DFT results

Crystal; Symmetry; Case; Theory; Remark; Result
BiSbTe₃; -; ultrathin sheet; PBE+D3(BJ); without LO-TO splitting; highest phonon wavenumber at q = 0 (without LO–TO splitting) 172 cm-1
ordered Sn₀.₁Ge₀.₇Si₀.₂; R3m, rhombohedral; +0.75% biaxial strain parallel to (0001); PET-OMat-S (machine-learned potential); -; volume 25 Å3/atom
Ta₂Nb₄AsP₅; Cm, monoclinic; -; PBEsol; -; volume 16 Å3/atom
intermetallic Mn₃Fe₅; Cmm2, orthorhombic; [100], [001] shear strain component = +6.75%; LDA; -; net magnetization 1.5 μ_B/atom